Calculated properties

formula	space group	method	calculated band gap [eV]
monoclinic Mg₃BeS₄	Cm, monoclinic	r2SCAN+D3(BJ)-ATM	4.01